- Th$_2$GeTe in R$\bar{3}$m, (0001) face: r2SCAN meta-GGA surface energy σ 0.96 J m⁻²
- wolframite-type GaNbO$_4$, (11$\bar{1}$) face: r2SCAN meta-GGA surface energy σ 0.93 J m⁻²
- Pd$_2$ZnSi in P2$_1$, (10$\bar{3}$) face: r2SCAN meta-GGA surface energy σ 1.32 J m⁻²
- KTaTeO$_6$ in Imma, (011) face: r2SCAN meta-GGA surface energy σ 0.94 J m⁻²
- MnAg$_3$In$_2$ in P$\bar{3}$m1, (0001) face: r2SCAN meta-GGA surface energy σ 0.80 J m⁻²
- CsGa3Th3Te3 in P-31m, (0001) surface: r2SCAN meta-GGA surface energy σ 0.21 J m⁻²
- NaBiTeSe in R3m, (10$\bar{1}$7) face: r²SCAN+rVV10 surface energy σ 0.46 J m⁻²
- Be4Nb4N7 in P63/m, (0001) surface: r2SCAN meta-GGA surface energy σ 1.93 J m⁻²